Simulation summary

[HSEsol] Hg8Mg8Se32SnZn15 (P-4, #81): net spin moment = 0.00 Bohr magnetons per atom
[DFT (PBEsol)] MnP-type AsCo: net spin moment = 0.00 Bohr magnetons per atom
[DFT (r2SCAN)] Cu4Nd3Sn4 (Immm, #71) (remark: 4f moments left out): net spin moment = 0.00 Bohr magnetons per atom
[DFT (PBEsol)] Y4Pt3 (I-43d): net spin moment = 0.00 Bohr magnetons per atom
[r2SCAN+rVV10] HoO6Y3 (Ia-3, #206) (remark: 4f moments left out): net spin moment = 0.00 Bohr magnetons per atom
[r2SCAN+rVV10] Ge2LiN3 (Cmc21, #36): net spin moment = 0.00 Bohr magnetons per atom
[DFT-LDA] Heusler GaNi2Zr (Fm-3m, #225): net spin moment = 0.00 Bohr magnetons per atom
[hybrid DFT (HSE06)] Mo4O16Sm2Sr (C2/c, #15) (remark: 4f moments left out): net spin moment = 0.00 Bohr magnetons per atom
[DFT (r2SCAN)] Ir3O10Sr4 (P21/c, #14) (remark: the magnetic order is undecided): net spin moment = 0.06 Bohr magnetons per atom
[DFT-LDA] MnSi11Y20 (Amm2, #38): net spin moment = 0.00 Bohr magnetons per atom
[DFT (r2SCAN)] Hg2MgTe3 (Cc, #9): net spin moment = 0.00 Bohr magnetons per atom
[DFT (r2SCAN)] Tb2FeCo2 (Cmce) (remark: 4f moments left out): net spin moment = 0.00 Bohr magnetons per atom
[DFT-LDA] Be3Ta (R-3m, #166): net spin moment = 0.00 Bohr magnetons per atom
[r2SCAN+rVV10] Ag2CaSe2 (P-3m1, #164): net spin moment = 0.00 Bohr magnetons per atom
[r2SCAN+rVV10] AgSn2Te3 (Immm, #71): net spin moment = 0.00 Bohr magnetons per atom
[DFT (r2SCAN)] D024 ZrPd3 (P63/mmc): net spin moment = 0.00 Bohr magnetons per atom